Computed values

## ZnRhSc2 in Fm-3m, cubic
r²SCAN+rVV10 results
volume: 17.3 Å3/atom